## ZrO<sub>2</sub> (Pca2₁) doped with Si at 6.25% of the cation sublattice, in-plane cell vectors of the polar phase's (111) plane scaled by +1% biaxial strain, own orientation of lowest energy, one special quasi-random Zr<sub>30</sub>Si<sub>2</sub>O<sub>64</sub> cell
LDA results
remark: not checked against measurements; the polar phase is strongly distorted; the best-oriented polar phase is strongly distorted
relative energy (polar Pca2_1 film = 0): 0.0 meV per formula unit

## HfO<sub>2</sub>:Ba (3.12 cat%) in the monoclinic P21/c phase with compensating V_O on 1.56% of sites, in-plane cell vectors of the polar phase's (001) plane scaled by +3% biaxial strain, own orientation of lowest energy, one special quasi-random Hf<sub>31</sub>BaO<sub>63</sub> cell
HSE06 on r2SCAN+rVV10 geometries results
remark: not checked against measurements
relative energy (polar Pca2_1 film = 0): -100.4 meV per formula unit